{"compound": "Ca2CdO3", "space_group": "P-3m1", "method": "r2SCAN", "calculated smallest direct gap [eV]": 3.210}
{"compound": "Mg2Hg2Se3Te", "space_group": "P3m1", "method": "SevenNet-l3i5 (machine-learned potential)", "lowest optical phonon at the zone centre (negative if imaginary) [cm⁻¹]": 21.31}
{"compound": "ordered AlAgSe1.5S0.5", "space_group": "Cm", "system": "under an applied pressure of 2 GPa", "method": "PBEsol", "remark": "doubtful", "mean electronic relative permittivity": 9.690, "long-wavelength refractive index (mean over directions)": 3.113}
{"compound": "Ag3Al2GaSe6", "space_group": "C2", "method": "r2SCAN", "formation energy [eV/atom]": -0.64}
{"compound": "Mo2GaC", "space_group": "P-6m2", "method": "PBEsol", "bulk modulus [GPa]": 232}
{"compound": "SiGe2", "space_group": "Cm", "method": "HSE06", "calculated band gap [eV]": 1.05}
{"compound": "FeSi2", "space_group": "P4/mmm", "system": "-0.8% biaxial strain in the (001) plane", "method": "rev-vdW-DF2", "density of states within about 0.2 eV of the Fermi level [states/eV per atom]": 0.400, "mean Fermi velocity [10⁵ m/s]": 2.545, "energy relative to the unstrained cell [meV/atom]": 1.984, "mean in-plane stress, positive in tension [GPa]": -3.087}
{"compound": "Zr2AuCu", "space_group": "Cmmm", "method": "r2SCAN", "volume [Å³/atom]": 18.5}
{"compound": "Heusler MnCo2Si", "space_group": "Fm-3m", "system": "ε_biax = -1% in the (001) plane", "method": "PET-OMat-S (machine-learned potential)", "lowest optical phonon at the zone centre (negative if imaginary) [cm⁻¹]": 235.2}
{"compound": "PbTi2SnO6", "space_group": "Amm2", "method": "PBEsol", "calculated band gap [eV]": 1.23}
{"compound": "KNa5O2S", "space_group": "Cm", "method": "PBEsol", "formation energy [eV/atom]": -1.11}
{"compound": "VSe", "space_group": "P63/mmc", "system": "+1% [0001] uniaxial strain", "method": "r2SCAN", "remark": "not the ground state", "lowest optical phonon at the zone centre (negative if imaginary) [cm⁻¹]": 148.6}